Computed values

When non-crystalline SiBN:H (10 at.% Si, 20 at.% B, 30 at.% N and 40 at.% H, 1.727 g/cc) is calculated with r2SCAN+rVV10 (remark: a learned potential made the glass; this method failed its lab check; its conductivities tend to be low), the Allen-Feldman thermal conductivity at 300 K is 0.626 W/(m K) and the thermal diffusivity at 300 K is 0.349 mm²/s.
We ran r2SCAN+rVV10 on non-crystalline In–Ge–Mg–O (23 at.% In, 9.1 at.% Ge, 7.5 at.% Mg and 60.3 at.% O) (remark: a learned potential made the glass; this method failed its lab check; its conductivities tend to be low) and found that its Allen-Feldman thermal conductivity at 300 K is 0.739 W/(m K) and its thermal diffusivity at 300 K is 0.301 mm²/s.
We ran r2SCAN+rVV10 on non-crystalline Si–La–Ti–O (19.3 at.% Si, 14.3 at.% La, 2.1 at.% Ti and 64.3 at.% O) (remark: a learned potential made the glass; this method failed its lab check; its conductivities tend to be low) and found that its Allen-Feldman thermal conductivity at 300 K is 0.638 W/(m K) and its thermal diffusivity at 300 K is 0.312 mm²/s.
We ran r2SCAN+rVV10 on non-crystalline Ti–Sc–Zr–O (28.8 at.% Ti, 3.4 at.% Sc, 1.7 at.% Zr and 66.1 at.% O) (remark: a learned potential made the glass; this method failed its lab check; its conductivities tend to be low) and found that its Allen-Feldman thermal conductivity at 300 K is 1.23 W/(m K) and its thermal diffusivity at 300 K is 0.460 mm²/s.
We ran r2SCAN+rVV10 on non-crystalline Si–Ge–Na–O (22.1 at.% Si, 9.5 at.% Ge, 3.5 at.% Na and 64.9 at.% O) (remark: a learned potential made the glass; this method failed its lab check; its conductivities tend to be low) and found that its Allen-Feldman thermal conductivity at 300 K is 0.724 W/(m K) and its thermal diffusivity at 300 K is 0.403 mm²/s.
When amorphous Zr80Mg12Sr8 oxynitride with 17% N is calculated with r2SCAN+rVV10 (remark: a learned potential made the glass; this method failed its lab check; its conductivities tend to be low), the Allen-Feldman thermal conductivity at 300 K is 0.947 W/(m K) and the thermal diffusivity at 300 K is 0.393 mm²/s.
When amorphous Ta62Si38 oxide is calculated with r2SCAN+rVV10 (remark: a learned potential made the glass; this method failed its lab check; its conductivities tend to be low), the Allen-Feldman thermal conductivity at 300 K is 0.638 W/(m K) and the thermal diffusivity at 300 K is 0.322 mm²/s.
We ran r2SCAN+rVV10 on non-crystalline In–Ga–O (31.6 at.% In, 8.4 at.% Ga and 60 at.% O) (remark: a learned potential made the glass; this method failed its lab check; its conductivities tend to be low) and found that its Allen-Feldman thermal conductivity at 300 K is 0.809 W/(m K) and its thermal diffusivity at 300 K is 0.319 mm²/s.
We ran r2SCAN+rVV10 on non-crystalline AgGeAsSe (atomic ratio Ag:Ge:As:Se = 5:23:35:37) (remark: a learned potential made the glass; this method failed its lab check; its conductivities tend to be low) and found that its Allen-Feldman thermal conductivity at 300 K is 0.181 W/(m K) and its thermal diffusivity at 300 K is 0.121 mm²/s.
When non-crystalline Si–Al–Y–O (23.9 at.% Si, 7.4 at.% Al, 3.9 at.% Y and 64.8 at.% O) is calculated with r2SCAN+rVV10 (remark: a learned potential made the glass; this method failed its lab check; its conductivities tend to be low), the Allen-Feldman thermal conductivity at 300 K is 0.903 W/(m K) and the thermal diffusivity at 300 K is 0.486 mm²/s.
We ran r2SCAN+rVV10 on non-crystalline La–Ti–Zr–O (13.5 at.% La, 11.7 at.% Ti, 10.3 at.% Zr and 64.4 at.% O) (remark: a learned potential made the glass; this method failed its lab check; its conductivities tend to be low) and found that its Allen-Feldman thermal conductivity at 300 K is 0.841 W/(m K) and its thermal diffusivity at 300 K is 0.360 mm²/s.
We ran r2SCAN+rVV10 on amorphous Zn38Ga35In27 oxide (remark: a learned potential made the glass; this method failed its lab check; its conductivities tend to be low) and found that its Allen-Feldman thermal conductivity at 300 K is 0.772 W/(m K) and its thermal diffusivity at 300 K is 0.299 mm²/s.